Simulation summary

compound, space group, case, functional, remark, result
gas-phase dissociative electron attachment e⁻ + Si(CH2tBu)(OMe)3 → Si(OMe)3 + CH2tBu⁻, -, -, r²SCAN-D4//ωB97X-D3(BJ), not checked against measurements, thermochemical threshold Eth(0 K) 3.70 eV
fluorinated (111)-oriented bixbyite In2O3 surface with 3.4 μ-F per nm², -, surface In atom (bonded to 5 O; 1.5 Å below the surface's top heavy atom; one of 6 alike), r²SCAN on r²SCAN+rVV10 geometries, -, ground-state Bader charge of In 1.93 e; q_Bader(In) with the core hole (hole charge included) 2.35 e; max–min spread in initial-state In 3d5/2 chemical shifts among like atoms 0.14 eV
an isolated pair of neutral O and Cs atoms, -, "lowest electronic state found, spin-unrestricted", scalar-relativistic r²SCAN, -, number of spin-up minus spin-down electrons with the atoms 1.1 Å apart 1; number of spin-up minus spin-down electrons with the atoms 1.2 Å apart 1; number of spin-up minus spin-down electrons with the atoms 1.3 Å apart 1; number of spin-up minus spin-down electrons with the atoms 1.4 Å apart 1; number of spin-up minus spin-down electrons with the atoms 1.5 Å apart 1; number of spin-up minus spin-down electrons with the atoms 1.6 Å apart 1
"amorphous HfO2 with 6.7 OH per nm², carrying the product of O-H* + MoO2Cl2 → O-MoO2Cl* + HCl", -, "reaction MoO2Cl* + H2 → MoHOCl(OH)*, 1.19 nm² cell, gas at 10 Pa", transition-state theory on ωB97M-V//r²SCAN+rVV10, "not checked against measurements; a lower path may exist; one patch of a glass that a learned potential made; the product can fall back, so it assumes a further step that takes 1 s; with estimated vibrations", "log10(net TOF / s⁻¹) at 150 °C, without competing reactions -14.9; log10(net TOF / s⁻¹) at 250 °C, without competing reactions -13.6; log10(net TOF / s⁻¹) at 350 °C, without competing reactions -13.3; log10(net TOF / s⁻¹) at 450 °C, without competing reactions -13.1"
hexagonal Ti, P6_3/mmc, "Cr_Ti at an edge ⟨a⟩ dislocation with a prismatic glide plane, b = 1/3⟨11-20⟩, ξ ∥ [0001], gliding on (1-100), periodic images of the defect 9.2 Å apart along the line", RPBE on PBEsol geometries, the same calculation in r2SCAN missed its lab check in other metals, dislocation binding energy Eb (Eb > 0 means attraction) 0.56 eV
gas-phase electron-impact dissociative ionization AsCl2 + e⁻ → Cl⁺ + AsCl + 2e⁻, -, -, ωB97M-V//ωB97X-D3(BJ), not checked against measurements, thermochemical threshold Eth(0 K) 16.16 eV
"rearranged form of fluorinated β-Ga2O3(010), with terminal F and bridging F", -, "recoil ejection of F from the surface, T = 0 K, cell area A = 1.37 nm², outward recoil ⊥ surface, outermost F bound to 1 surface Ga", r²SCAN+rVV10 on r²SCAN geometries, not checked against measurements, unrelaxed removal energy of neutral F (all atoms fixed) 5.21 eV
wurtzite GaN, -, "nickel substituting for gallium, charge 0, spin 3/2, about C3v symmetry, nucleus: Ni with 4 N at 1.94 to 1.95 Å, part of the defect and with the most spin", HSE06 hybrid DFT, "transition-metal guests' couplings missed their lab check; the orbital term is left out, and may be large", b(⁶¹Ni) (A∥ = a_iso + 2b) 0.80 MHz
anatase-phase TiO2 with 2 Al substituted for Ti and 1 O atom removed in a cell of 12 formula units, -, "most stable configuration found, cell and ions fully relaxed, C2/m symmetry", r²SCAN+rVV10, not checked against measurements, calculated band gap 3.1 eV
CF2 on clean amorphous InGaZnO4, -, "coverage 0.86 per nm², reacted: split into CF (on Ga and O) and F (on Ga and Zn), 1 C-F bond opened", RPBE-D3//r²SCAN+rVV10, "not checked against measurements; one small patch, and a learned potential made the glass; other products may be lower", energy change on reactive adsorption of the gas-phase molecule (negative if exothermic) -3.23 eV
the reaction CH3NC(CH3)(O)NCH3* → CH3NC(CH3)O* + CH3N* on Ir(111), -, -, harmonic transition-state theory on optB88-vdW//rev-vdW-DF2, the same calculation in rev-vdW-DF2 missed its lab check on barriers, log10(kf/s⁻¹) at 200 °C 10.4; log10(kf/s⁻¹) at 300 °C 10.9; log10(kf/s⁻¹) at 400 °C 11.3; base-10 logarithm of the per-site reverse rate constant in s⁻¹ at 300 °C and unit coverages -5.0
2H-MoS2, P6_3/mmc, "carbon substituting for sulfur complexed with carbon substituting for sulfur, 2H polytype, experimental lattice constants, charge state 0", r2SCAN meta-GGA, "such values missed their lab check, which had only other elements", "initial-state Mo 3d core-level shift (CLS) in binding energy vs. pristine bulk, mean over 3 atoms 1.8 Å from the defect centre -0.40 eV; initial-state S 2p core-level shift (CLS) in binding energy vs. pristine bulk, mean over 12 atoms 3.5 Å from the defect centre -0.16 eV"
the gas-phase dissociative electron attachment e⁻ + As(OEt)2 → As(OEt)⁻ + OEt, -, -, r²SCAN-D4//ωB97X-D3(BJ), not checked against measurements; a structure keeps a stray imaginary mode, thermochemical threshold Eth(0 K) 1.99 eV
amorphous indium gallium zinc oxide with an atomic ratio of In:Ga:Zn = 1:4:1, -, "O atom (bonded to 2 In and 2 Ga at 1.90 to 2.39 Å), melt-quench model no. 1, without defects", HSE06 on r²SCAN geometries, "such values missed their lab check; a learned potential made the glass; the sign means little, as η is near 1", electric quadrupole coupling constant C_Q of the O-17 nucleus 2.46 MHz
"benzotriazole adsorbed on diamond(100)-(2×1), with one H on each dimer atom", -, "undissociated, 0.99 molecules/nm²", r²SCAN+rVV10, -, shortest non-bonded adsorbate N to surface H distance 2.68 Å
α-cristobalite SiO2(101) with 2.4 OSiMe3 and 2.4 OH per nm², -, "surface O atom (bonded to H and Si, and to Al of the adsorbate; 3.4 Å below the adsorbate-free surface's top heavy atom) beside intact adsorbed AlMe3, coverage 0.61 per nm²", r²SCAN on r²SCAN+rVV10 geometries, one of several forms of this termination, ground-state Bader charge of O -1.53 e; q_Bader(O) with the core hole (hole charge included) -0.93 e